V3CrC4 (space group P4/mmm, no. 123) was studied in mBEEF, where its volume equals 9 Å³ per atom. Y2RePt3Si4 (space group P-4m2, no. 115) (+3% (001) biaxial strain) was studied in PET-MAD-S 1.6 (machine-learned potential), where its volume equals 18 Å³ per atom. Within rVV10, C5H3Br2N (space group Fmm2, no. 42) is found to have a hole mass (harmonic mean over directions) of 1.202 m_e. Rh4Cu2In2BC (space group I4/mmm, no. 139) (+6.75% shear deformation between [110] and [001]) was studied in DFT (PBEsol), where its density of states within about 0.2 eV of the Fermi level equals 0.325 states/eV per atom, its energy relative to the unstrained cell equals 5.911 meV/atom and its shear stress equals 2.337 GPa. NpPd2Si2 (space group I4/mmm, no. 139) was studied in DFT-LDA, where its net moment equals 0.0 μB per atom. Within r2SCAN meta-GGA, Hf4C2AsS (space group P-6m2, no. 187) (+1% uniaxial deformation along [0001], cell otherwise fixed) is found to have a density of states within about 0.2 eV of the Fermi level of 0.321 states/eV per atom, an energy relative to the unstrained cell of 1.654 meV/atom and a uniaxial stress, positive in tension of 3.330 GPa. Within DFT-LDA, AgScF4 (space group P4/mmm, no. 123) is found to have an energy of formation of -3.1 eV per atom. Within PBEsol+DMFT, Sc2Fe2Al (space group Immm) is found to have a largest lasting moment of a d shell in the paramagnet of 0.836 μB, a largest instantaneous moment of a d shell of 1.948 μB and a mass enhancement of the quasiparticles of 1.838. CrCo2Ge (space group P4/mmm, no. 123) ((110)-plane biaxial strain: +1.6%, cell clamped out of plane) was studied in OFR2, where its net moment equals 1.0 μB per atom. Within GAM, SnBiTe3 (space group P21/m, no. 11) (remark: doubtful: it includes the strain energy of another functional's geometry) is found to have an energy of formation of -0.1 eV per atom. Within DFT (PBEsol), MoSn3S5Se3 (space group Cm, no. 8) is found to have a calculated band gap of 0.0 eV. Y3Rh2AuIn3 (space group P-62m) was studied in PET-OMAD-S (machine-learned potential), where its bulk modulus equals 96 GPa.